DFT results

compound; symmetry; case; theory; surface energy [J/m2]
Ni2In2Ga; P-3m1; (0001) surface, no spin; r2SCAN; 1.11